First-principles data

## Mo5Si3 [I4/mcm], W5Si3-type structure, in tension along [100], other stresses relaxed
r2SCAN results
true tensile stress (at 15% tensile strain): 24.6 GPa
true tensile stress (at 17.5% tensile strain): 25.1 GPa
true tensile stress (at 20% tensile strain): 25.0 GPa
true tensile stress (at 22.5% tensile strain): 24.4 GPa

## SiO2 [P42/mnm], rutile-type structure, in tension along [100], other stresses relaxed
PBEsol results
remark: past the first instability in r2SCAN
true tensile stress (at 12.5% tensile strain): 30.3 GPa
true tensile stress (at 15% tensile strain): 33.0 GPa
true tensile stress (at 17.5% tensile strain): 34.2 GPa
true tensile stress (at 20% tensile strain): 34.9 GPa
true tensile stress (at 22.5% tensile strain): 34.2 GPa
true tensile stress (at 25% tensile strain): 33.6 GPa

## Al3Sc [Pm-3m], L12 structure, in uniaxial strain normal to (110), lateral lattice held
PBEsol results
true tensile stress (at 18% tensile strain): 13.3 GPa
true tensile stress (at 21% tensile strain): 13.9 GPa

## NbN [Fm-3m], in tension along [211], other stresses relaxed
r2SCAN results
remark: in r2SCAN the structure is unstable, or nearly so, even before it's strained
true tensile stress (at 15% tensile strain): 25.4 GPa
true tensile stress (at 17.5% tensile strain): 30.3 GPa
true tensile stress (at 20% tensile strain): 34.5 GPa
true tensile stress (at 22.5% tensile strain): 37.3 GPa
true tensile stress (at 25% tensile strain): 38.0 GPa
true tensile stress (at 26.2% tensile strain): 37.6 GPa

## Ru (elemental ruthenium) [P6$_3$/mmc, No. 194], ordered substitutional alloy with Sc occupying 1/16 of the Ru sites, Ru$_{15}$Sc (P$\bar{6}$m2), uncharged cell, stretched in the [0001] direction with all other strains free to relax
RPBE results
true tensile stress (at 1% tensile strain): 4.17 GPa
true tensile stress (at 2.5% tensile strain): 9.89 GPa
true tensile stress (at 5% tensile strain): 17.9 GPa
true tensile stress (at 7.5% tensile strain): 23.9 GPa
true tensile stress (at 10% tensile strain): 26.9 GPa
true tensile stress (at 12.5% tensile strain): 27.9 GPa

## Pt (platinum) [Fm$\bar{3}$m, No. 225], under [111] uniaxial tensile stress
r2SCAN results
remark: a lower, probably false magnetic state was set aside; sensitive to the electronic smearing
true tensile stress (at 1% tensile strain): 1.40 GPa
true tensile stress (at 2.5% tensile strain): 3.60 GPa

## Cu$_3$Sn [Pmmn, No. 59], Strukturbericht D0_a, b < c < a setting, stretched along [001] under uniaxial stress
RPBE results
true tensile stress (at 11.2% tensile strain): 4.29 GPa
true tensile stress (at 11.9% tensile strain): 4.34 GPa
true tensile stress (at 12.5% tensile strain): 4.46 GPa
true tensile stress (at 15% tensile strain): 4.78 GPa
true tensile stress (at 17.5% tensile strain): 4.64 GPa

## AlP (aluminum monophosphide) [F$\bar{4}$3m, No. 216], under [110] uniaxial tensile stress
r2SCAN results
true tensile stress (at 15% tensile strain): 14.8 GPa
true tensile stress (at 17.5% tensile strain): 16.2 GPa
true tensile stress (at 20% tensile strain): 17.4 GPa
true tensile stress (at 22.5% tensile strain): 18.2 GPa
true tensile stress (at 25% tensile strain): 18.8 GPa
true tensile stress (at 27.5% tensile strain): 19.0 GPa